First-principles data

Y₃SiN₄H [I4/mcm] | r2SCAN | V/N 12 Å^3/atom
magnesium iron oxide Mg₂FeO₃ [P3̄m1] | HSE06 (remark: the magnetic order is undecided) | maximum local magnetic moment 3.47 Bohr magnetons | magnetization 0.81 T | energy by which FM order is favored over the best competing order 21 meV per magnetic atom
lithium magnesium telluride Li₆MgTe₄ [P4̄m2], (100) face | r2SCAN | specific surface energy 0.4 J/m^2
Zr₂O(AsO₄)₂ [C2/m] | r2SCAN | V/N 14 Å^3/atom
Ta₂₉AsN₅₀ [Cm] | r2SCAN | calculated band gap 1.9 eV
lead molybdenum sulfide PbMo₃S₆ [P6̄m2] | r2SCAN+rVV10 | V/N 20 Å^3/atom
Pd₂Ag₃ intermetallic [Immm] | r2SCAN+rVV10 | magnetization M 0.0 Bohr magnetons per atom
radium tin oxide RaSn₂O₅ [P1̄], (001) face | r2SCAN | ionization energy (IE) calculated with a semilocal XC functional 3.86 eV | semi-local DFT electron affinity (EA) 0.87 eV